Calculated properties

TiFeIr2B2 [Amm2, orthorhombic]; GGA-PBE; maximum atom-resolved spin moment 1.110 μB
Gd3Ni8Al [P63/mmc, hexagonal]; PBE+U; maximum atom-resolved spin moment 6.950 μB
ZrV2Cu4Si6 [I4/mmm, tetragonal]; GGA-PBE; maximum atom-resolved spin moment 0.000 μB
CrTaO4 [Cmcm, orthorhombic]; r²SCAN; maximum atom-resolved spin moment 2.862 μB